[r2SCAN+rVV10] otherwise H-covered 3C-SiC(001)-2×1, reaction CH3* + H* → CH2* + H2(g) (elimination from an adsorbed fragment; the group's H leaves with the other site's H) at the two atoms of one dimer (Si-CH3 and Si-H), A = 1.52 nm² per surface cell: H-H distance at the transition state (a bond that the reaction forms) = 0.81 Å, C-H distance at the transition state (a bond that the reaction breaks) = 1.86 Å, Si-H distance at the transition state (a bond that the reaction breaks) = 2.32 Å, lower bound on the transition state's imaginary frequency = 657 cm-1